Calculated properties

We ran r2SCAN+U (on a learned potential's structures, which DFT didn't relax again where its forces were small, with any size correction from that potential's own relaxations) on NaCaMnO4 (Cmcm) (remark: here with no correction for the supercell's size) and found that its 3D migration barrier of interstitial H is 0.919 eV.

We ran r2SCAN+U (on a learned potential's structures, which DFT didn't relax again where its forces were small, with any size correction from that potential's own relaxations) on CaTiMo(PO₄)₃ (R3c) (remark: here with no correction for the supercell's size) and found that its 3D migration barrier of interstitial H is 1.619 eV.

We ran r2SCAN (on a learned potential's structures, which DFT didn't relax again where its forces were small, with any size correction from that potential's own relaxations) on olivine-type LiInGeO₄ (remark: here with no correction for the supercell's size) and found that its 3D migration barrier of interstitial H is 0.993 eV.

We ran r2SCAN (on a learned potential's structures, which DFT didn't relax again where its forces were small, with any size correction from that potential's own relaxations) on Ca₃Al₂O₆ (I4/mmm) and found that its 3D migration barrier of interstitial H is 0.68 eV.

When Hf3ZrO8 (I-42m) is calculated with r2SCAN (on a learned potential's structures, which DFT didn't relax again where its forces were small, with any size correction from that potential's own relaxations) (remark: here with no correction for the supercell's size), the 3D migration barrier of interstitial H is 0.441 eV.